At the hybrid DFT (HSE06) level, an Al vacancy near the interface of SiO2 on the polar faces of Al0.25Ga0.75N (3.1 Å into the Al0.25Ga0.75N from interface 1, the metal face, (0001), of Al0.25Ga0.75N against SiO2, at a site bonded to 4 N) (remark: one site in one model; the defect moves or rebonds away from this site) shows a net spin magnetic moment in charge state +3 of 0.00 μ_B and a d(N–N), shortest across the vacancy in the +3 charge state of 1.12 Å.
According to LAK, CaCu9Cd2 (P4/mbm) (r2SCAN structure) has a ballistic-limit conductance per cross-sectional area, current crossing the (001) plane of 0.592 ×10¹⁵ S/m², a ballistic-limit conductance per cross-sectional area, current crossing the (100) plane of 0.685 ×10¹⁵ S/m², a ballistic-limit conductance per cross-sectional area, current crossing the (110) plane of 0.671 ×10¹⁵ S/m², a ballistic-limit conductance per cross-sectional area, current crossing the (101) plane of 0.625 ×10¹⁵ S/m² and a ballistic-limit conductance per cross-sectional area, current crossing the (111) plane of 0.651 ×10¹⁵ S/m².
According to LAK on r2SCAN geometries, an O atom (bonded to 1 In and 2 Zn at 1.92 to 2.05 Å) in a-InZnO (In:Zn = 1:3) (pristine, quenched model 7) (remark: such values missed their lab check; a learned potential made the glass) has a ¹⁷O QCC (C_Q) of 3.35 MHz.
At the rev-vdW-DF2//r2SCAN+rVV10 level, the etch step (*O)3Si(OH) + HCl(g) → (*O)3SiCl + H2O(g) (HCl replacing OH) on a-SiO₂ slab with a trimethylsilyloxy surface density of 2.1/nm² and a surface OH density of 2.1/nm² (at the Si atom initially coordinated to four O atoms at 1.60, 1.61, 1.62 and 1.65 Å, breaking the 1.62 Å bond, 1.45 nm² supercell) (remark: not checked against measurements; one patch of a glass that a learned potential made; one site of one small amorphous model) shows an initial-state adsorption energy Ead (negative for binding) of -0.28 eV, a reaction energy ΔEr (free reactants → free products) of 0.36 eV, a reaction energy from separated reactants to adsorbed products of 0.46 eV and an E_des of the gaseous product of -0.11 eV.
According to LAK on r2SCAN geometries, a Zn atom (bonded to 4 O; 2.38 Å from the defect) at an O vacancy holding two H (charge +2; as one H on metal and a hydroxyl; the missing O was bonded to 2 Ga and 1 Zn; nearest metals Ga at 1.8 Å, Zn at 2.2 Å, Ga at 2.9 Å, Zn at 3.1 Å and Ga at 3.2 Å) in amorphous Ga-Zn oxide (Ga:Zn = 1:1) (remark: such values missed their lab check; a learned potential made the glass) has a zinc-67 quadrupolar coupling C_Q of 17.8 MHz.
At the r2SCAN+rVV10//rev-vdW-DF2 level, the reaction Ni(acac)2* → Ni(CH3C(O)CHC(CH2)O)(acac)* + H* on Ni/Si-terminated NiSi(111) precovered with 1.3 acac per nm² (1.54 nm² cell, acac: acetylacetonate) (remark: the same calculation in rev-vdW-DF2 missed its lab check on clean surfaces' barriers) shows an activation barrier relative to the adsorbed reactant of 1.19 eV and a saddle-point energy with respect to the gaseous reactant of -0.75 eV.
At the r2SCAN+rVV10 + harmonic transition-state theory on rescaled r2SCAN geometries and vibrations level, B migration by the interstitial mechanism in TaSi2 (P6222) (in the slowest direction, along [001]) (remark: not checked against measurements; most of the impurity would be trapped at vacancies, so a measured diffusivity would be lower) shows a log10 diffusivity (m²/s, T = 100 °C) of -35.6, a log10 diffusivity (m²/s, T = 400 °C) of -22.3, a log10 diffusivity (m²/s, T = 800 °C) of -16.2, a diffusion Ea (local Arrhenius slope, 400 °C) of 2.20 eV and a log10 of the diffusion pre-exponential factor D0 (m²/s) at 400 °C of -5.8.
At the r2SCAN+rVV10 level, the band of the Ti-O stretch of O bonded to Hf and two Ti (mixed with the symmetric Hf-O stretch of O bonded to Hf and two Ti; one mode per cell) at the reacting site after the step HfCl4 → HfCl3* + Cl* on bare anatase TiO2(101) (1.2 nm² cell) (remark: not checked against measurements; the product may have lower forms) shows an IR intensity per cell from the dynamic dipole normal to the surface of 150 km/mol.
According to LDA on r2SCAN+rVV10 geometries, a shorted MIM capacitor with a wurtzite ZnO(0001) dielectric and Cu(111) electrodes (8 cation layers, fcc copper pseudomorphic to the film, single ferroelectric domain, abrupt junctions) (remark: the same calculation in r2SCAN+rVV10 missed its lab check; sensitive to the k-mesh; a band edge is near the Fermi level in r2SCAN+rVV10, so carriers may spill into the film; includes any change in the interface's bonding) has a ΔφBn on switching P from pointing toward the electrode to pointing away from it of -0.40 eV.
According to RPBE//rev-vdW-DF2, the reaction RuOF4* → RuOF3* + F* on Ru(0001) precovered with 11.8 F per nm² (1.02 nm² cell) (remark: the reactant is unbound in this method, so this means little) has an activation barrier relative to the adsorbed reactant of 3.43 eV.
According to PBEsol ΔSCF on r2SCAN+rVV10 geometries, an F atom (in F5W; bonded to W; F-W 1.88 Å) of the adsorbed product of the step WF6 → WF5* + F* on bare GaN(10-10) (coverage 1.01 per nm²) (remark: its lab check passed, but had no case like this; the product may have lower forms; less sure, as electrons probably drifted into a level that the hole pulls down) has a BE(F 1s) relative to E_vac of the surface prior to adsorption (single-line experimental calibration) of 689.53 eV.
According to RPBE//rev-vdW-DF2, the reaction Ni(dmap)2(g) + 3 Al(CH3)3(g) → NiAl(s) + 2 Al(dmap)(CH3)2(g) + 5 CH3(g) (dmap: 1-dimethylamino-2-propoxide) (remark: this method missed its lab check, putting depositions too far uphill) has a ΔEel for the reaction of 3.30 eV, a reaction free energy ΔG(T = 200 °C, pi = 1 bar for each gas) of 1.14 eV, a reaction free energy ΔG(T = 300 °C, pi = 1 bar for each gas) of 0.77 eV and a reaction free energy ΔG(T = 400 °C, pi = 1 bar for each gas) of 0.40 eV.
At the DFT (r2SCAN) level, an added Ag atom in TaN (P-62m, #189) (occupying a N site after displacing its N atom) shows a partial charge on silver from Bader analysis of -0.75 e, an Ag site moment, m(Ag) of 0 μ_B, a relaxation volume of 21.2 Å³, a minimum Ag-N distance of 2.14 Å and a minimum Ag-Ta distance of 2.35 Å.
At the harmonic transition-state theory on r2SCAN+rVV10//rev-vdW-DF2 level, the reaction CH3C(CH)O* → CH3CCH* + O* on Ir(100) (remark: the same calculation in rev-vdW-DF2 missed its lab check on barriers) shows a log10 kf(200 °C) in s⁻¹ of 2.9, a log10 kf(300 °C) in s⁻¹ of 4.7, a log10 kf(400 °C) in s⁻¹ of 6.0 and a log10 of the backward rate constant in site⁻¹ s⁻¹ at 300 °C and unit coverages of 1.4.
At the ωB97X-D3(BJ) level, gaseous Pt(OH)(acac)⁻ (doublet, anion of: (acetylacetonato)(hydroxo)platinum) shows a zero-point energy EZP of 3.398 eV.
According to ωB97M-V/SMD//B3LYP-D4, Ge-O bond breaking by H2O in the water-solvated Ge(OH)₃-OGe(OH)₃ cluster model of GeO₂ (model with 4 extra explicit waters, reacting associatively in pure water) (remark: this method missed its lab check; in ωB97M-V/SMD it lies below a neighboring minimum, so is no barrier from that side) has a G_rel of the 1st TS (forming Ge–O bond, 25 °C, zero at separated reactants) of 20.6 kJ/mol, a Gibbs free energy change from the isolated reactants to the second transition state (hydrogen transfer) at 25 °C of 40.2 kJ/mol, a free energy of the third activated complex (H transfer) relative to the sum of the individual reactant free energies at 25 °C of 40.7 kJ/mol and a G(TS4) − G(separated reactants) for Ge-O cleavage at 25 °C of 25.8 kJ/mol.